Simulation summary

## reaction 1/2 [Cu(Me-amd)]2(g) + 7/6 [AlCl3]2(g) + 7/2 H2(g) → CuAl2(s) + 1/3 AlH2(Me-amd)(g) + 2/3 CH3CHNCH3(g) + 2/3 HCN(g) + 7 HCl(g), Me-amd: N,N'-dimethylacetamidinate
r²SCAN+rVV10//rev-vdW-DF2 results
remark: this method missed its lab check, putting depositions too far uphill
ΔE_elec of reaction: 9.05 eV
ΔG_rxn (200 °C, each gas at 1 bar): 6.16 eV
ΔG_rxn (300 °C, each gas at 1 bar): 5.60 eV
ΔG_rxn (400 °C, each gas at 1 bar): 5.05 eV

## solid Rh(C12H15Si)(cod) (C12H15Si has SMILES C[Si](C)(C)[c-]1ccc2ccccc21), molecular crystal, space group Pbca, 8 formula units per primitive cell, hypothetical packing copied from the Co analogue
r²SCAN+rVV10//rev-vdW-DF2 results
remark: the same calculation in rev-vdW-DF2 missed its lab check on differences between like compounds
E_sub (no ZPE or thermal corrections): 130.4 kJ mol⁻¹
molar enthalpy of sublimation at T = 298 K, taken as the electronic sublimation energy minus 2RT: 125.5 kJ mol⁻¹

## In-Ga-O in the amorphous phase (In:Ga at. ratio 2:1), O atom (bonded to 2 In and 1 Ga at 1.87 to 2.23 Å), defect-free, quenched sample 7
r2SCAN meta-GGA results
remark: such values missed their lab check; a learned potential made the glass
¹⁷O quadrupole coupling C_Q (eQV_zz/h): 4.70 MHz
asymmetry parameter η of the electric field gradient tensor: 0.35

## amorphous Y2Si2O7, reaction Y-O + NH3 → Y-NH2 + H-O of one molecule with one Y-O bond, at one 2.3 Å bond picked as typical, with the attacked Y bonded to 7 O, and the leaving O to 4 Y at angles of 98°, 105° and 125° to the bond, at the transition state
r²SCAN+rVV10 results
remark: a learned potential made the glass; other bonds change too; the attacked bond doesn't fully break
partial charge of the attacked yttrium from Bader analysis: 2.17 e
AIM charge on the departing oxygen atom: -1.37 e
atoms-in-molecules (AIM) net charge of the molecule's nitrogen: -1.42 e
transferred-H Bader charge: 0.51 e

## Ga-Zn-O in the amorphous phase (Ga:Zn at. ratio 1:1), Ga atom (bonded to 3 O and 2 H; to 4 O without the defect; 1.87 Å from the defect) at an O vacancy holding two H (charge 0; as two H on metals; the missing O was bonded to 2 Ga and 1 Zn; nearest metals Ga at 1.8 Å, Ga at 1.9 Å, Zn at 2.4 Å, Zn at 2.6 Å and Ga at 3.4 Å)
r2SCAN meta-GGA results
remark: not checked against measurements; a learned potential made the glass; includes a lasting rearrangement of the glass; with the core hole its sign may differ
ΔEB(Ga 1s, initial state) with respect to the pristine-film Ga average: 0.34 eV
initial-state Ga 1s core-level binding energy shift relative to the same atom in the defect-free structure: 0.51 eV

## Ga-Zn-O in the amorphous phase (Ga:Zn at. ratio 1:5), O atom (bonded to 2 Ga and 2 Zn at 1.88 to 2.29 Å), defect-free, quenched sample 6
r2SCAN meta-GGA results
remark: such values missed their lab check; a learned potential made the glass
¹⁷O quadrupole coupling C_Q (eQV_zz/h): 3.10 MHz
asymmetry parameter η of the electric field gradient tensor: 0.71

## inward migration of atomic fluorine at the (111) surface of palladium, the most weakly bound atom of an adsorbed layer of 5.0 F atoms/nm² (3 per cell), with the others left on the surface, from its most stable site on the surface to that 2.15 to 4.3 Å deep
r²SCAN+rVV10 on rescaled rev-vdW-DF2 geometries results
remark: not checked against measurements; the saddle leads to a state with a displaced host atom
overall barrier height excluding zero-point energy: 3.30 eV

## hydroxylated α-cristobalite SiO2(101) (single silanols, 4.9 OH/nm²), band of the O-H stretch of weakly hydrogen-bonded OH bonded to Si (the higher in wavenumber of 2 such; 3 modes per cell) at the reacting site after the step O-SiMe3* + [AlMe2(OiPr)]2 → O-Al2Me3(OiPr)2* + SiMe4 (earlier: SiMe3(NMe2) binds at O-H and loses NMe2 as HNMe2), 1.6 nm² cell
DFT (PBEsol) results
remark: not checked against measurements; the product may have lower forms; rough, from few k-points
total in-plane IR intensity per cell (both components added): 1100 km/mol

## an O vacancy near the interface of SiO2 on Si0.5Ge0.5(001) strained to Si, 2.0 Å into the amorphous SiO2 from interface 1, total charge +1, reaction: among the atoms of Si-H-Si, a step that breaks Si-H and forms Si-Si and O-H
r²SCAN + harmonic transition-state theory results
remark: one path at one site in one model; a more direct path may be much lower; the products have a lower arrangement; only H's modes are counted; no tunnelling; not checked against measurements
reverse-rate isotope ratio, H over D, at T = 125 °C: 4.6
reverse-rate isotope ratio, H over D, at T = 400 °C: 2.6

## Ga-Zn-O in the amorphous phase (Ga:Zn at. ratio 1:2), Ga atom (with a share of the trapped electrons; neighbours O at 1.89, 1.93 and 1.94 Å; nearest metal Zn at 2.47 Å; 1.49 Å from the defect) at an O vacancy (charge 0; the missing O was bonded to 1 Ga and 2 Zn; nearest metals Ga at 1.5 Å, Zn at 1.5 Å, Zn at 2.1 Å, Ga at 3.2 Å and Zn at 3.4 Å)
LAK on r²SCAN geometries results
remark: such values missed their lab check; a learned potential made the glass; the sign means little, as η is near 1
⁷¹Ga quadrupolar coupling constant C_Q: 18.2 MHz
asymmetry parameter η of the electric field gradient tensor: 0.96

## wurtzite gallium nitride (P63mc, #186), S(N)–F(N), charge +1
r2SCAN meta-GGA results
remark: such values missed their lab check, which had only other elements
Ga 2p binding energy shift relative to defect-free bulk in the initial-state approximation (single atom 4.4 Å from the defect centre): 0.34 eV

## reaction of HCl with the germanium silicate model compound GeF3-OSi(OH)3 to break the Ge–O bond under aqueous conditions, 3 further explicit waters, etchant at 1 mol/L, its parts already together, associative path
ωB97M-V/SMD//B3LYP-D4 results
remark: this method missed its lab check; in ωB97M-V/SMD it lies below a neighboring minimum, so is no barrier from that side
G_rel of the 3rd TS (H transfer, T = 25 °C, zero at separated reactants): -37.9 kJ mol⁻¹
fourth transition-state free energy with respect to infinitely separated reactants (hydrogen transfer, 25 °C): -26.6 kJ mol⁻¹

## gaseous SiI2, name: diiodosilylene
binary-encounter-Bethe (BEB) theory on Hartree-Fock orbitals with an ωB97M-V threshold results
remark: this method missed its lab check
peak electron-impact total ionization cross section (TICS): 14.1 Å²

## single Cr adatom on the Ru(10-10) surface
transition-state theory on r²SCAN+rVV10 with PBEsol's prefactor results
remark: this method missed its lab check on barriers; the slab's magnetism may be an artefact
per-path rate constant for hopping in the direction with the second-lowest barrier at 25 °C: 1e-05 s⁻¹
per-path rate constant for hopping in the direction with the second-lowest barrier at 100 °C: 0.031 s⁻¹
per-path rate constant for hopping in the direction with the second-lowest barrier at 250 °C: 280 s⁻¹
per-path rate constant for hopping in the direction with the second-lowest barrier at 400 °C: 43000 s⁻¹

## corundum-type gallium(III) oxide, Mg(Ga), charge +1, no free-carrier scattering, 1e20 defects/cm³, averaged over directions
HSE06 (partly with r²SCAN force constants) + T-matrix and Boltzmann transport results
remark: the same calculation in r2SCAN missed its lab check on dopants that give free carriers; the defect's scattering is probably a little low
drop in κ_lat at T = 300 K: 14 %
increase in inverse thermal conductivity at 300 K: 11 m K/kW

## (0001) face of bare rhenium, ordered monolayer of the thiol C8H18S (R-SH → RS* + ½ H2, R = octyl), 3.81 molecules per nm², 1 per cell
r²SCAN+rVV10 on rev-vdW-DF2 geometries results
remark: this kind of calculation missed its lab check; such changes were mostly too negative
ΔWF upon coating: -1.71 eV

## H-terminated Si(100)-(2×1) (one H per dimer atom) after addition of 3.4 HF per nm², recoil ejection of F from the surface, kick along the outward normal to the F atom, which has 1 F-Si bond to the surface and is outermost, 1.18 nm² cell at 0 K
r2SCAN meta-GGA results
bond length d_F–Si to the substrate before the impulse: 1.59 Å
Bader charge on the kicked F atom before the kick: -0.83 e

## gaseous Ge(hmds)2, name: bis(bis(trimethylsilyl)amido)germanium
binary-encounter-Bethe (BEB) theory on Hartree-Fock orbitals with an ωB97M-V threshold results
remark: this method missed its lab check
peak electron-impact total ionization cross section (TICS): 53.2 Å²

## Ag (Fm-3m), Si on Ag's site at the coherent twin boundary on (111)
r²SCAN (VASP) results
remark: this method missed its lab check
change in fault energy per 1% of sites, estimated for a dilute random solid solution: -1.0 mJ/m²

## diamond (Fd-3m) with Ge_C defects at a concentration of 5.5×10²¹ cm⁻³ (site fraction 3.12%), periodic array of neutral dopants, at the undoped r2SCAN lattice, no spin-orbit coupling
r2SCAN meta-GGA results
remark: the same calculation in HSE06 missed its lab check
theoretical Δ(EC − EV) on doping for the host-like band edges: -0.343 eV

## w-aluminum nitride, V(Al)–Hf(Al), charge -1, spin 1/2, about C1 symmetry, nucleus: N with 4 Al at 1.89 to 1.90 Å, 2.89 Å from the atom with the most spin
r²SCAN on HSE06 geometries results
remark: in a test radical the isotropic part was over 25% off the all-electron value
isotropic ¹⁴N hfcc: 5.08 MHz
¹⁴N anisotropic hyperfine constant b (A∥ = a + 2b): 2.20 MHz

## orthorhombic Si2CN4 (silicon carbodiimide nitride) (Aea2, #41), Ta(C)
HSE06 hybrid DFT results
remark: spin-orbit coupling matters here, and is left out; less sure for a partly filled d or f shell; the carriers may be the host's own; a charge may not be stable; the host's gap may be too narrow; this method missed its lab check
ε(-/3-) − Ev: 4.39 eV
Ec − ε(-/3-): 1.39 eV

## wurtzite zinc oxide (P63mc, #186), palladium interstitial migration, path: the lowest for long-range travel within one plane, charge +1
DFT (PBEsol) results
remark: a rival form or path lies close; the supercell may bias an open shell's anisotropy; not checked against measurements
lowest principal component of the activation elastic dipole tensor, transition state minus the orientation average of the ground state (positive if the crystal expands): -2.4 eV
ΔP2 (ΔP1 ≤ ΔP2 ≤ ΔP3), principal values of the saddle-point elastic dipole minus the orientation-averaged ground-state dipole, positive = expansive: -2.3 eV
maximum eigenvalue of the elastic dipole difference P_saddle − ⟨Pgs⟩, with ⟨ ⟩ the average over orientations (positive = expansive): 5.1 eV

## hydroxylated α-Al2O3(0001), with 15.3 bridging OH per nm², band of the O-H stretch of hydrogen-bonded OH bonded to two Al and Ru (the lower in wavenumber of 2 such; one mode per cell) at the reacting site after the step O-H* + Ru(EtCp)2 → O-Ru(EtCp)* + EtCpH, 1.4 nm² cell
rev-vdW-DF2 results
remark: such values missed their lab check in r2SCAN+rVV10; the product may have lower forms
ν̃_harm: 3345 cm^-1